elpasolite Rb₂NaTiF₆ by PBEsol+DMFT -> largest persistent d-electron local moment in the paramagnet 0.975 μ_B, largest instantaneous d-shell magnetic moment 1.212 μ_B
MgCuS₂ [#156] by PBEsol+DMFT -> largest persistent d-electron local moment in the paramagnet 0.055 μ_B, largest instantaneous d-shell magnetic moment 0.554 μ_B, quasiparticle mass renormalization 1.057
MoPt₂ [#65] by PBEsol+DMFT -> largest persistent d-electron local moment in the paramagnet 0.108 μ_B, largest instantaneous d-shell magnetic moment 1.804 μ_B, quasiparticle mass renormalization 1.051
SrPtPdO₆(11-20) [#149], d_slab = 7.8 Å by PBEsol+DMFT -> largest persistent d-electron local moment in the paramagnet 0.058 μ_B, largest instantaneous d-shell magnetic moment 1.167 μ_B, quasiparticle mass renormalization 1.010